Calculated properties

When As substituting for Ru in B2 RuAl (Pm-3m) (6.25% As) is calculated with DFT (PBEsol), the density of states within about 0.4 eV of the Fermi level is 0.626 states/eV per atom. When a neutral vacant Zr site (site 2 of 2) in ordered Hf0.6Zr0.4Se1.2Te0.8 (P3m1) (45 atoms per supercell) is calculated with HSEsol, the density of states within about 0.4 eV of the Fermi level is 0.106 states/eV per atom. We ran hybrid DFT (HSE06) on Mg on the Ga site (next to 3 N) in Ga4N3As (Cm) (1-in-16 replacement) and found that its density of states within about 0.4 eV of the Fermi level is 0.047 states/eV per atom. We ran DFT (r2SCAN) on Sn on the Si site in Hf2ScSi2 (P4/mbm) (1-in-12 replacement) and found that its density of states within about 0.4 eV of the Fermi level is 0.744 states/eV per atom. We ran vdW-DF-cx on In4N2PAs (P1) and found that its density of states within about 0.4 eV of the Fermi level is 0.142 states/eV per atom. We ran r2SCAN+SOC on Ti on the vanadium site in VNb2Hf2C5 (R3m) (1-in-4 replacement) and found that its density of states within about 0.4 eV of the Fermi level is 0.317 states/eV per atom. We ran DFT (r2SCAN) on Al2Rh (P-62m) and found that its density of states within about 0.4 eV of the Fermi level is 0.274 states/eV per atom. When ReKF6 (Fm-3m) is calculated with DFT (PBEsol), the density of states within about 0.4 eV of the Fermi level is 0.524 states/eV per atom, the spin polarisation near the Fermi level is 99.91 % and the largest spin moment on one atom is 1.523 μB. We ran r2SCAN+rVV10 on a neutral vacant Pt site in NiPtNb2 (P4/mmm) (32 atoms per supercell) and found that its density of states within about 0.4 eV of the Fermi level is 0.765 states/eV per atom. When Mg2Hf2Zr (I4/mmm) is calculated with MS-B86bl, the density of states within about 0.4 eV of the Fermi level is 0.752 states/eV per atom. When Pt3Se4Te2 (R3) is calculated with HSE06+D3(BJ), the density of states within about 0.4 eV of the Fermi level is 0.210 states/eV per atom. When a neutral vacant Cu site in CuAg2Au5 (C2/m) (32 atoms per supercell) is calculated with vdW-DF, the density of states within about 0.4 eV of the Fermi level is 0.271 states/eV per atom. When Nb on the Pd site in PdTiGe (P-62m) (16.7% Nb substitution) is calculated with r2SCAN+SOC, the density of states within about 0.4 eV of the Fermi level is 0.578 states/eV per atom. We ran DFT (r2SCAN) on PdKRb2F6 (I4/m) and found that its density of states within about 0.4 eV of the Fermi level is 0.286 states/eV per atom. We ran DFT (LDA) on Ga substituting for In in Y4InS2 (P21/m) (1 in 4) and found that its density of states within about 0.4 eV of the Fermi level is 0.645 states/eV per atom. We ran SCAN+rVV10 on Cu2Mg2Au3 (I4mm) and found that its density of states within about 0.4 eV of the Fermi level is 0.299 states/eV per atom. When Ta on the Hf site (site 2 of 3) in InTiHf3 (Cmcm) (16.7% Ta substitution) is calculated with DFT (PBEsol), the density of states within about 0.4 eV of the Fermi level is 0.986 states/eV per atom. When PtAs (P-3m1) is calculated with hybrid DFT (HSE06), the density of states within about 0.4 eV of the Fermi level is 0.337 states/eV per atom. We ran HSEsol on C15 V2Ta (Fd-3m) and found that its density of states within about 0.4 eV of the Fermi level is 1.070 states/eV per atom. When Li on the Cu site (site 2 of 3) in Cu3NiPd4 (P4/mmm) (1-in-12 replacement) is calculated with DFT (r2SCAN), the density of states within about 0.4 eV of the Fermi level is 0.649 states/eV per atom, the spin polarisation near the Fermi level is -43.55 %, the net spin moment of the cell is 6.37 μB and the largest spin moment on one atom is 1.117 μB. We ran vdW-DF-C09 on Al2Ga8N4As5P (Pm) and found that its density of states within about 0.4 eV of the Fermi level is 0.100 states/eV per atom. We ran HSEsol on a neutral In vacancy (site 2 of 3) in Sr2AuIn3 (Cm) (24-atom cell) and found that its density of states within about 0.4 eV of the Fermi level is 0.446 states/eV per atom. When a neutral vacant Au site (next to 1 Au, 1 In and 6 Sn) in Sn3In3Au3Pd (P3m1) (30 atoms per supercell) is calculated with DFT (PBEsol), the density of states within about 0.4 eV of the Fermi level is 0.364 states/eV per atom. We ran OFR2 on Sn substituting for Bi in InBi (P4/nmm) (1 in 16) and found that its density of states within about 0.4 eV of the Fermi level is 0.379 states/eV per atom.